Calculated properties

perovskite SrZrO3 with 6 Sr replaced by Ca in a supercell of 8 formula units, single SQS, relaxed to zero stress
functional: HSE06 on r²SCAN+rVV10 geometries
remark: not checked against measurements
energy with respect to 0.25 SrZrO3 + 0.75 CaZrO3 in their perovskite phases: 34.7 meV per formula unit